Calculated properties

orthorhombic NiPt₃Co₄ in C222, #21 was studied in PET-OMat-S (machine-learned potential), where its VRH shear modulus G equals 83.54 GPa, its polycrystalline Young's modulus (Hill) equals 210.6 GPa, its Poisson's ratio (Voigt–Reuss–Hill average) equals 0.260, its polycrystalline longitudinal sound velocity equals 4.256 km/s, its polycrystalline shear wave velocity equals 2.423 km/s and its elastic Debye temperature θD equals 342.5 K. Within r2SCAN meta-GGA, cubic RbBaAs in F-43m, #216 is found to have a mass density of 3.928 g cm⁻³, an average nearest-neighbor distance of 3.445 angstrom, a unit cell dimension a of 7.955 angstrom and an average of the 8 shortest interatomic distances from the As site of 3.445 angstrom. rhombohedral SrMgSe₂ in R-3m, #166 was studied in GGA-PBEsol, where its enthalpy of formation equals -1.6 eV/atom. Within PET-OMAD-S (machine-learned potential), trigonal ordered In₀.₅Ga₀.₅As in P3m1, #156 is found to have a mean phonon thermal conductivity κph at a temperature of 300 K of 13.52 W/m·K, a κL (⊥ c, 300 K) of 14.15 W/m·K, a κL,c(300 K) of 12.28 W/m·K and a lattice thermal conductivity (κxx + κyy + κzz)/3 at 300 K with one isotope per element of 13.60 W/m·K. Experimentally, In0.5Ga0.5As (alloy, F-43m) has a thermal conductivity of 0.05 W/(cm K) (polycrystal, lattice part, minimum of the alloy series). trigonal Sr₂CN₂F₂ in P-3m1, #164 was studied in r2SCAN meta-GGA, where its enthalpy of formation equals -2.4 eV/atom. Within SCAN+rVV10, monoclinic Hf₂InN₂ in P2/m, #10 is found to have an enthalpy of formation of -1.3 eV/atom. Within r2SCAN meta-GGA, orthorhombic Ti₅In₃ in Cmmm, #65 is found to have a unit cell dimension a of 8.416 angstrom, a unit-cell parameter b of 8.516 angstrom, a lattice parameter c of 4.148 angstrom, a mass density of 6.522 g cm⁻³ and an average nearest-neighbor distance of 2.912 angstrom. Within LDA (VWN), VSnS2Se2 in P-3m1 is found to have a DOS within ~0.2 eV of EF of 0.337 states/eV per atom, a DOS spin polarization near EF of 66.78 % and a maximum atom-resolved spin moment of 1.096 Bohr magnetons. trigonal Pt₂CuAl₃ in P-3m1, #164 was studied in r2SCAN meta-GGA, where its (ρλ)_c equals 22.74 10⁻¹⁶ Ω m². trigonal NiPTe in P3m1, #156 was studied in rVV10, where its enthalpy of formation equals -0.1 eV/atom. Cu2InGaSeTe3 in P1 (at 6 GPa) was studied in GGA-PBEsol (remark: without LO-TO splitting), where its maximum zone-center phonon frequency (no LO-TO splitting) equals 252 cm^-1. TaNi2Al in P4/mmm was studied in PBEsol+DMFT, where its maximum dynamically screened moment of a d shell in the paramagnetic state equals 0.061 Bohr magnetons, its maximum short-time (τ = 0) d-shell moment equals 1.003 Bohr magnetons and its QP mass enhancement equals 1.173.